{"compound": "TaNbN2(10-10) slab", "space_group": "P-62m", "system": "film 5.9 angstroms in thickness", "method": "PBEsol", "surface energy σ [J/m2]": 3.3}
{"compound": "TeSe5(100) slab", "space_group": "C2", "system": "film 5.3 angstroms in thickness", "method": "PBEsol", "theoretical E_gap [eV]": 0.4}
{"compound": "Co2NiGa3(110) slab", "space_group": "P4/mmm", "system": "film 3.9 angstroms in thickness", "method": "PBEsol", "surface energy σ [J/m2]": 1.8}
{"compound": "Nb6Ru7(10-11) slab", "space_group": "R-3m", "system": "film 13.1 angstroms in thickness", "method": "HISS", "remark": "doubtful: it includes the strain energy of another functional's geometry", "surface energy σ [J/m2]": 2.5}
{"compound": "KCl3(001) slab", "space_group": "P-1", "system": "film 7.6 angstroms in thickness", "method": "HSE06", "surface energy σ [J/m2]": 0.0}
{"compound": "BaSrAl4O8", "space_group": "Imm2", "system": "neutral H interstitial, 28-atom cell", "method": "PBEsol", "maximum host-atom displacement [angstrom]": 0.283}
{"compound": "Ti3Ni13", "space_group": "P-6m2", "system": "V substituting for Ti (site 1 of 2), 11.1% V", "method": "BEEF-vdW", "DOS near E_F (about ±0.4 eV) [states/eV per atom]": 1.065, "near-E_F spin polarization [%]": -17.66, "net magnetic moment of the simulation cell (spin only) [μ_B]": 4.837, "maximum site-projected spin moment [μ_B]": 0.486}
{"compound": "L12 TiCo3", "system": "Pd replacing Co (PdCo), on 1 of 24 sublattice sites", "method": "PBEsol", "remark": "doubtful", "DOS near E_F (about ±0.4 eV) [states/eV per atom]": 1.172, "near-E_F spin polarization [%]": -47.33, "net magnetic moment of the simulation cell (spin only) [μ_B]": 19.56, "maximum site-projected spin moment [μ_B]": 1.063}
{"compound": "CdHg2ZnS4", "space_group": "I-42m", "system": "(100) surface, 11.5 Å film", "method": "r2SCAN", "surface energy σ [J/m2]": 0.7}
{"compound": "In4HgTe3", "space_group": "P2/c", "system": "(010) surface, 8.7 Å film", "method": "HSE06", "theoretical E_gap [eV]": 0.0}
{"compound": "Ba8Bi5Se", "space_group": "I-4", "system": "neutral He interstitial defect (He_{i}), 28-atom supercell", "method": "r2SCAN", "maximum host-atom displacement [angstrom]": 0.057}
{"compound": "HfTaNbC3", "space_group": "P3m1", "system": "neutral Ta vacancy (VTa) (site 1 of 2), 48-site supercell, all Δμ = 0 relative to the elemental phases", "method": "r2SCAN+rVV10", "defect formation energy [eV]": 5.7}
{"compound": "Cs2CuAuI6(100) slab", "space_group": "I4/mmm", "system": "film 4.0 angstroms in thickness", "method": "r2SCAN+D4", "EA [eV]": 4.9}
{"compound": "BaNiO3", "space_group": "P63mc", "method": "RS-DDH", "theoretical largest spacing between adjacent energy levels near the Fermi level [eV]": 3.391, "theoretical HOMO-LUMO gap [eV]": 3.391}
{"compound": "CdHg3Te4(11-20) slab", "space_group": "R3m", "system": "film 9.2 angstroms in thickness", "method": "PET-OMat-S (machine-learned potential)", "surface energy σ [J/m2]": 0.1}
{"compound": "Mn3B2", "space_group": "P4/mbm", "system": "neutral B vacancy, 40-atom cell, Mn-rich", "method": "HSE06", "remark": "doubtful: it includes the strain energy of another functional's geometry", "defect formation energy [eV]": 1.9}